First-principles data

At the LDA on r2SCAN+rVV10 geometries level, a free-standing (101) film of 5 cation layers cut from tetragonal (P42/nmc) HfO2 (indexed on a 3.6 × 3.6 × 5.2 Å cell, with 1 × (O replaced by 2 Cl) on each face per 45 Å² cell) (remark: not checked against measurements) shows a surface energy σ (mean of both faces, relative to the crystal and free HCl and H2O at 0 K) of 0.66 J m⁻², an energy with respect to the bulk monoclinic (P21/c) phase and isolated HCl and H2O molecules at 0 K of 297.3 meV per cation, an E_rel of the parent crystal (reference: bulk monoclinic P21/c) of 114.6 meV per cation, an E_sub per substitution of 2 Cl for one O on the pristine slab, using HCl and producing H2O (negative when energetically favoured) of -2.295 eV and an unsigned vacuum potential jump ΔV_vac between opposite faces of 0.00 eV.
At the PBEsol on r2SCAN+rVV10 geometries level, an unsupported (100) nanosheet comprising 6 cationic layers of antipolar Pbca-ZrO2 ((a, b, c) = (10.1, 5.3, 5.1) Å for indexing, 2:1 Cl-for-O exchange on both faces, 1 O replaced per face per 27 Å² cell) (remark: not checked against measurements) shows a surface energy σ (mean of both faces, relative to the crystal and free HCl and H2O at 0 K) of 0.89 J m⁻², an energy with respect to the bulk monoclinic (P21/c) phase and isolated HCl and H2O molecules at 0 K of 289.5 meV per cation, an E_rel of the parent crystal (reference: bulk monoclinic P21/c) of 41.0 meV per cation, an E_sub per substitution of 2 Cl for one O on the pristine slab, using HCl and producing H2O (negative when energetically favoured) of -1.392 eV and an unsigned vacuum potential jump ΔV_vac between opposite faces of 0.00 eV.